With DFT (PBEsol), we obtain for the solute Si on the (111) surface of Cu (#225) (Si_Cu substitution in the A-step edge row, unreconstructed (557) vicinal with 12.4 Å wide terraces, 1 Si per 7.6 Å of step) a height relative to the unrelaxed step edge of -0.15 Å, a lateral distance from the unrelaxed step edge (positive towards the lower terrace) of -0.19 Å and a shortest Si-Cu interatomic distance of 2.40 Å. With r2SCAN+rVV10//rev-vdW-DF2, we obtain for the elementary step CH₂NH* → CH₂N* + H* on the Ni-terminated (100) surface of δ-Ni₂Si (axes b < a < c) (remark: the same calculation in rev-vdW-DF2 missed its lab check) an activation energy from the adsorbed reactant of 1.38 eV and a TS energy vs. gas-phase reactant of -0.42 eV. Calculations on the second transition state in the aqueous cleavage of the Ge-H bond of GeH(SiH3)(OH)-H (a cluster model of SiGe) by HF (3 further explicit waters, etchant at 1 mol/L, associative path; at this point: Ge-H breaks and 4 H transfers) with B3LYP-D4/C-PCM yield a germanium–hydrogen separation along the bond to the leaving group of 1.824 Å and an unsigned wavenumber of the imaginary mode of 948 cm⁻¹. With transition-state theory on r2SCAN+rVV10 with RPBE's prefactor, we obtain for a single Co adatom on Co(0001) with Al in a quarter of its top layer (remark: not checked against measurements; the added element's arrangement is assumed) an adatom hop rate per path along the easy diffusion direction at 25 °C of 17 s⁻¹, an adatom hop rate per path along the easy diffusion direction at 100 °C of 3100 s⁻¹, an adatom hop rate per path along the easy diffusion direction at 250 °C of 1.1e+06 s⁻¹ and an adatom hop rate per path along the easy diffusion direction at 400 °C of 3e+07 s⁻¹. Calculations on one Li atom on free-standing 1H-MoS₂ single layer with one column of S (upper and lower) substituted by O (as-landed position, N_sheet = 81 with PBC) with r2SCAN+rVV10 (remark: the spin state depends on the k-mesh) yield a HOMO energy referenced to vacuum at the atom-bearing face of -4.14 eV and a LUMO energy relative to the vacuum level on the atom's side of -4.05 eV. Calculations on H₂O on an initially clean (101̄0) surface of GaN (coverage 1.01 per nm², reacted: split into OH (on Ga) and H (on N), 1 O-H bond opened) with r2SCAN+rVV10 yield a closest bonding distance of adsorbate O to surface Ga of 1.80 Å and a closest bonding distance of adsorbate H to surface N of 1.02 Å. Calculations on the gas-phase dissociation GaMe2(OSiMe3)⁺ → GaMe2⁺ + OSiMe3 with ωB97M-V//ωB97X-D3(BJ) (remark: not checked against measurements) yield a ΔE of dissociation at 0 K of 2.02 eV. Calculations on the elementary step RhH(ads) → Rh(ads) + H(ads) on the Si-terminated (011) surface of MnP-type RhSi (axes b < a < c) with RPBE//rev-vdW-DF2 (remark: this method puts whole depositions too far uphill) yield a surface reaction energy ΔE, each adsorbate in its own cell of 0.07 eV. With scalar-relativistic MP2, we obtain for the isolated neutral Cr–Mo diatomic system (spin-polarized (unrestricted), lowest state found) (remark: unlike r2SCAN's) a N↑ − N↓ at 0.4 Å separation of 0.00. With r2SCAN+rVV10, we obtain for monoclinic (P21/c) Hf0.5Zr0.5O2 with Mg on 3.12% of the cation sites and compensating vacancies on 1.56% of the O sites (clamped to the polar phase's (111) plane at -2% biaxial strain, in its own lowest orientation, one quasi-random Zr16Hf15MgO63 cell) (remark: the monoclinic phase is strongly distorted) a Z*(Mg), mean of 2.25 e, a Z*(Hf), mean of 5.17 e, a Z*(Zr), mean of 5.26 e and a Z*(O), mean of -2.60 e. With r2SCAN-D4//ωB97X-D3(BJ), we obtain for the gas-phase dissociative ionization e⁻ + SH(NEt2) → SH + NEt2⁺ (rearranged) + 2 e⁻ (remark: not checked against measurements) a 0 K thermochemical threshold energy of 7.50 eV. With r2SCAN meta-GGA, we obtain for a Zn atom (bonded to 4 O; 3.52 Å from the defect) at an O vacancy (charge 0; the missing O was bonded to 2 Ga and 2 Zn; nearest metals Ga at 1.4 Å, Ga at 1.6 Å, Zn at 2.1 Å, Zn at 2.5 Å and Zn at 3.3 Å) in a-In–Ga–Zn–O with cation ratio In:Ga:Zn = 1:3:6 (remark: such values missed their lab check; a learned potential made the glass) a QCC C_Q for Zn-67 of 21.6 MHz and an asymmetry η_Q of the quadrupole coupling tensor of 0.82.